Computed values

N5 Ta4 (space group I4/m) by r2SCAN+SOC => electronic density of states near the Fermi level (within about 0.2 eV) 0.164 states/eV per atom
(11-20)-oriented F6 K1 Pt1 surface (space group R-3m), film 11.4 angstroms in thickness by SOGGA => electronic density of states near the Fermi level (within about 0.2 eV) 1.485 states/eV per atom
(100)-oriented Ba1 Mg2 Si2 surface (space group I4/mmm), film 13.8 angstroms in thickness by DFT-r2SCAN => electronic density of states near the Fermi level (within about 0.2 eV) 0.217 states/eV per atom
(001)-oriented Cu1 Si4 Zr2 surface (space group Cmcm), film 7.3 angstroms in thickness by DFT-HSE06 => electronic density of states near the Fermi level (within about 0.2 eV) 0.307 states/eV per atom
(11-20)-oriented As1 Na1 Te2 Zr2 surface (space group R-3m), film 5.9 angstroms in thickness by DFT-r2SCAN => electronic density of states near the Fermi level (within about 0.2 eV) 0.351 states/eV per atom
(100)-oriented O1 Sc3 Sn1 surface (space group P4/mbm), film 12.3 angstroms in thickness by DFT-PBEsol => electronic density of states near the Fermi level (within about 0.2 eV) 0.966 states/eV per atom
(100)-oriented As1 Fe2 N1 Sr1 surface (space group Cmcm), film 3.9 angstroms in thickness by DFT-r2SCAN => electronic density of states near the Fermi level (within about 0.2 eV) 0.796 states/eV per atom
IrRhZn4Si2 (space group P-6m2) by DFT-HSE06 => electronic density of states near the Fermi level (within about 0.2 eV) 0.151 states/eV per atom
(010)-oriented S1 Sc6 Se5 surface (space group C2/m), film 11.4 angstroms in thickness by r2SCAN-L => electronic density of states near the Fermi level (within about 0.2 eV) 0.356 states/eV per atom
Ga3 Sr2 (space group Fdd2) by DFT-r2SCAN => electronic density of states near the Fermi level (within about 0.2 eV) 0.536 states/eV per atom
ZrPd5Ag2 (space group I4/mmm), (100) surface, 6.0 Å film by HSE12 => electronic density of states near the Fermi level (within about 0.2 eV) 0.285 states/eV per atom
Ti3Bi (space group I4/mcm), (101) surface, 11.8 Å film by DFT (LDA) => electronic density of states near the Fermi level (within about 0.2 eV) 1.196 states/eV per atom
Bi1 In1 Mg2 (space group Pmmn) by r2SCAN+D4+SOC (remark: doubtful) => electronic density of states near the Fermi level (within about 0.2 eV) 0.420 states/eV per atom
(11-20)-oriented Hf1 Ir2 Sc2 surface (space group P-3m1), film 4.5 angstroms in thickness by r2SCAN+SOC => electronic density of states near the Fermi level (within about 0.2 eV) 0.921 states/eV per atom
C1 Cr1 Mo1 Si2 Y2 (space group Cm) by DFT-r2SCAN => electronic density of states near the Fermi level (within about 0.2 eV) 0.303 states/eV per atom
(110)-oriented Mo1 Pt4 W1 surface (space group P4/mmm), film 3.9 angstroms in thickness by rev-vdW-DF2 => electronic density of states near the Fermi level (within about 0.2 eV) 1.127 states/eV per atom
Au2 Co1 Zn5, (100) film, film thickness ~8 Å, plane indexed on the ordered lattice by DFT-HSE06 => electronic density of states near the Fermi level (within about 0.2 eV) 0.245 states/eV per atom
N3 Y1 Zr2 (space group I4/mmm) by DFT (LDA) => electronic density of states near the Fermi level (within about 0.2 eV) 0.270 states/eV per atom
(100)-oriented Mg3 Rh2 Zn4 surface (space group C2/m), film 4.2 angstroms in thickness by BLYP => electronic density of states near the Fermi level (within about 0.2 eV) 0.492 states/eV per atom
NiTa2S6 (space group C2/m) by rVV10 => electronic density of states near the Fermi level (within about 0.2 eV) 0.158 states/eV per atom, VRH shear modulus G 24.16 GPa, Young's modulus (Voigt–Reuss–Hill average) 62.05 GPa, isotropic Poisson ratio (VRH) 0.284
(110)-oriented Nb1 Pd1 Si1 surface (space group Pnma), film 4.9 angstroms in thickness by HISS => electronic density of states near the Fermi level (within about 0.2 eV) 0.371 states/eV per atom
WCr2 (space group P63/mmc), (10-10) surface, 4.1 Å film by r2SCAN+rVV10 => electronic density of states near the Fermi level (within about 0.2 eV) 1.110 states/eV per atom
(100)-oriented La4 O1 Sn2 surface (space group I4/mmm), film 9.6 angstroms in thickness by r2SCAN+D3(BJ)-ATM => electronic density of states near the Fermi level (within about 0.2 eV) 1.121 states/eV per atom
(100)-oriented Co1 Cu1 La1 P2 surface (space group I-4m2), film 7.9 angstroms in thickness by DFT (LDA) => electronic density of states near the Fermi level (within about 0.2 eV) 0.685 states/eV per atom
(010)-oriented Ni1 Sn2 surface (space group Pnma), film 8.0 angstroms in thickness by DFT (LDA) => electronic density of states near the Fermi level (within about 0.2 eV) 0.582 states/eV per atom
(110)-oriented Hf2 Mo1 Pd1 surface (space group Fm-3m), film 4.6 angstroms in thickness by r2SCAN+D3(BJ)+SOC (remark: doubtful) => electronic density of states near the Fermi level (within about 0.2 eV) 0.664 states/eV per atom
CrRu3 (space group P-6m2), (11-20) surface, 4.0 Å film by DFT-PBEsol (remark: doubtful) => electronic density of states near the Fermi level (within about 0.2 eV) 1.280 states/eV per atom
TaVW4 (space group P4/mmm), (110) surface, 4.4 Å film by r2SCAN+SOC => electronic density of states near the Fermi level (within about 0.2 eV) 1.206 states/eV per atom
(101)-oriented Au4 Rh1 surface (space group I4/m), film 10.2 angstroms in thickness by DFT-HSE06 (remark: doubtful) => electronic density of states near the Fermi level (within about 0.2 eV) 0.393 states/eV per atom
(100)-oriented Cu2 Rh1 Sc1 surface (space group I4/mmm), film 5.5 angstroms in thickness by DFT-PBEsol => electronic density of states near the Fermi level (within about 0.2 eV) 0.712 states/eV per atom
Ru3Co3Ni2Al4 (space group P2/m), (100) surface, 12.1 Å film by DFT-r2SCAN => electronic density of states near the Fermi level (within about 0.2 eV) 0.755 states/eV per atom, degree of spin polarisation around EF -15.01 %, largest atomic spin magnetic moment 1.627 μ_B
As1 Ru6 Ti5, (001) film, film thickness ~13 Å, plane indexed on the ordered lattice by SG4 => electronic density of states near the Fermi level (within about 0.2 eV) 0.645 states/eV per atom